Simulation summary

DFT-r2SCAN run on LiCu2O3 in I-4m2 finished: enthalpy of formation = -1.04 eV atom⁻¹